| formula | space group | theory | result |
|---|---|---|---|
| hcp elemental silver | No. 194 | LDA | D(E) averaged from about 0.2 eV below to about 0.2 eV above E_F 0.285 states/eV per atom; ⟨v_F⟩ 12.91 10⁵ m/s |
| monoclinic VNb4C2N3 | No. 8 | PBE | D(E) averaged from about 0.2 eV below to about 0.2 eV above E_F 0.463 states/eV per atom |